| crystal | symmetry | system | method | theoretical smallest direct gap [eV] |
|---|---|---|---|---|
| AuYSe₂ | R3̄m, rhombohedral | - | HSE06 | 3.217 |
| IrSrKH₆ | F4̄3m, cubic | - | mBEEF | 3.724 |
| ordered Ba₀.₂₅Ca₀.₇₅Se | P4/mmm, tetragonal | under 6 GPa | HSE06 | 2.575 |
| Au3AlGa2O6 | C2/m | - | PBEsol | 0.503 |
| ordered Sc₀.₆Ga₀.₂Al₀.₂N | R3m, rhombohedral | +1.5% uniaxial deformation along [0001] | HSE06 | 3.623 |
| Mg₂Si₂P₃Bi | C2, monoclinic | - | GW (G0W0@LDA) | 1.309 |
| TlPbCsCl₆ | P312, trigonal | under biaxial strain of +2% in the (112̄0) plane, other dimensions fixed | mBEEF | 2.490 |
| H₃S₂ | P1, triclinic | under 1.5 GPa | r²SCAN50 | 7.929 |
| CdRbAs | P4/nmm, tetragonal | - | HSE06 | 0.937 |
| InK₂Br₅ | C2, monoclinic | - | HSE06 | 4.057 |
| Ga3AlPAs3 | P3m1 | +2% biaxial strain in the (0001) plane, other dimensions held | r2SCAN | 1.027 |
| BiNa₂KBr₆ | R3, rhombohedral | (0001) biaxial strain, ε = -0.8% | revTPSS | 3.908 |